Simulation summary

At the DFT (r2SCAN) level, V_Pd[0] (next to 2 Co, 6 Ni and 4 Pd) in Ni₃Pd₃Co₂ (Cm) (24-atom supercell) shows a near-Fermi-level density of states (DOS, window half-width ≈ 0.4 eV) of 0.950 states/eV per atom, a spin polarisation in the vicinity of the Fermi level of -69.96 %, a net spin magnetic moment per cell of 21.41 μB and a maximum local spin moment of 2.165 μB. According to hybrid DFT (HSE06), a neutral O vacancy (next to 2 Fe and 2 Ti) in FeTi2O5 (Cmcm) (48-atom cell) has a computed energy gap between occupied and unoccupied states of 0.219 eV, a net spin magnetic moment per cell of 22 μB and a maximum local spin moment of 3.533 μB. According to HLE16, the (100) surface of Bi₂Co₂TaSc (Pmn2₁) (6.4 Å thick layer) has a valence band maximum below the vacuum level of 4.4 eV. At the hybrid DFT (HSE06) level, V₇SiAl₄C₄ (C2/m) (two dopants in close proximity) (remark: doubtful: it includes the strain energy of another functional's geometry) shows a binding energy E_b of the defect pair (negative for attraction) of -0.066 eV. At the r2SCAN+SOC level, V₂HfP (Cmcm) shows a near-Fermi-level density of states (DOS, window half-width ≈ 0.2 eV) of 0.454 states/eV per atom. At the hybrid DFT (HSE06) level, Ba2Sb3AsP2 (P1) shows a volume per atom of 31 Å3/atom. At the SevenNet-l3i5 (machine-learned potential) level, V_Mg[0] (next to 4 Ca and 4 La) in LaMg₄Ca₃ (P4/mmm) (32-atom cell, chemical potentials of the pure elements) shows a formation enthalpy of 0.6 eV. At the DFT-PBEsol level, the (100) surface of BiRhCa (Pnma) (14.6 Å thick layer) shows a vacuum work function of 4.0 eV.